Computed values

At the HSE06 hybrid DFT level, Pt2CuAl [I4/mmm] (remark: doubtful: it includes the strain energy of another functional's geometry) shows a formation energy per atom of -0.86 eV/atom.
According to HSE06 hybrid DFT, trigonal BeBaPH [P3m1, trigonal] has a formation energy per atom of -0.77 eV/atom.
According to DFT (PBEsol), tetragonal HfSc2Ge2 [P4/mbm, tetragonal] has a formation energy per atom of -0.78 eV/atom.
At the optB86b-vdW level, IrCu3 [P63/mmc] (remark: doubtful: it includes the strain energy of another functional's geometry) shows a formation energy per atom of 0.16 eV/atom.
At the HSE06 hybrid DFT level, monoclinic Al2Si2S5O [Cm, monoclinic] shows a formation energy per atom of -1.12 eV/atom.
According to r2SCAN+D3(BJ), monoclinic Y2OI2 [C2/m, monoclinic] has a formation energy per atom of -2.37 eV/atom.
According to r2SCAN+rVV10, monoclinic AlNi2Pt6 [C2/m, monoclinic] (remark: doubtful: it includes the strain energy of another functional's geometry) has a formation energy per atom of -0.36 eV/atom.
At the HSE06 hybrid DFT level, trigonal TiTl2LiCl6 [P-3m1, trigonal] shows a formation energy per atom of -1.61 eV/atom.